DFT results

crystal	symmetry	case	functional	remark	²⁷Al nuclear quadrupole coupling constant (NQCC) [MHz]	N↑ − N↓ in the atom's Voronoi cell [electrons]
wurtzite AlN	P63mc	Mg on Al's site next to interstitial H, charge -1, spin 1/2, about Cs symmetry, nucleus: Al with 4 N at 1.87 to 1.90 Å, 4.0 Å from the atom with the most spin	PBEsol on HSE06 geometries	this charge is never the stable one	1.90	0.011
alpha-Al2O3	-	calcium atom occupying an aluminum lattice site, charge 0, spin 1/2, about C1 symmetry, nucleus: Al with 6 O at 1.85 to 1.97 Å, 2.85 Å from the atom with the most spin	r²SCAN on HSE06 geometries	-	1.13	-0.004